First-principles data

Within r2SCAN+rVV10, Ag2Br6Cs3 (I4/mmm, #139) is found to have a real relative permittivity (n² − k²) at 633 nm of 2.5 and an imaginary permittivity ε″ at 633 nm of 0.93.
Within r²SCAN, AlAuFe2 (I4/mmm, #139) is found to have a real relative permittivity (n² − k²) at 633 nm of -7.8 and an imaginary permittivity ε″ at 633 nm of 18.
Ag6AlSn (P4/mmm, #123) was studied in r²SCAN, where its real relative permittivity (n² − k²) at 633 nm equals -19 and its imaginary permittivity ε″ at 633 nm equals 7.1.
Sm2Tl (Pmmn, #59) was studied in r²SCAN, where its real relative permittivity (n² − k²) at 633 nm equals 1.8 and its imaginary permittivity ε″ at 633 nm equals 18.
Within r²SCAN, La2Fe3Co (R-3m) is found to have a real relative permittivity (n² − k²) at 633 nm of -2.3 and an imaginary permittivity ε″ at 633 nm of 25.
Ca3Cu8Ga (R3m, #160) was studied in r²SCAN, where its real relative permittivity (n² − k²) at 633 nm equals -9.5 and its imaginary permittivity ε″ at 633 nm equals 15.
BaNi2Bi2 (C2/m) was studied in r²SCAN, where its real relative permittivity (n² − k²) at 633 nm equals 1.5 and its imaginary permittivity ε″ at 633 nm equals 9.6.
Within r²SCAN, C4ScTaTi2 (I4/mmm, #139) is found to have a real relative permittivity (n² − k²) at 633 nm of 5.9 and an imaginary permittivity ε″ at 633 nm of 16.